First-principles data

formula & functional & bond length r(Rh–Cl) (reactant 1, reacting bond) [Å] & Mayer's bond order for the reacting rhodium-chlorine bond in the first-listed reactant & Hirshfeld charge of Rh in the first reactant [e] & d(Al–C) of the reacting bond in the second reactant [Å] & Mayer bond order of the reacting Al-C bond in the second reactant & Hirshfeld atomic charge q(Al) in the second reactant [e] \\
\hline
the gas-phase ligand exchange RhCl(PF3)2 + Al(C2H5)3 → Rh(C2H5)(PF3)2 + Al(C2H5)2Cl & ωB97X-D3(BJ) & 2.26 & 0.86 & 0.13 & 1.96 & 1.03 & 0.57 \\